Crystal	Space group	System	Method	Bulk modulus B [GPa]
Nb2MoCrN4	P-6m2	-	SevenNet-l3i5 (machine-learned potential)	296
SrCu3Al2	P6/mmm	-	r2SCAN meta-GGA	82
V4Ga2GeC	P-3m1	-	SevenNet-l3i5 (machine-learned potential)	166
Mg2SiTe4	I-42m	-	HSE06 hybrid DFT	24
HfWZr2Si4	Pmm2	on the lattice of HfWTi2Si4	DFT (PBEsol)	218
Co2PtNi	Pmmm	-	DFT-LDA	269
Mn2Pt3Au3	Pmmm	-	MACE-MPA-0 (machine-learned potential)	169
AuNi2VS4	P-42m	-	PET-OMat-S (machine-learned potential)	44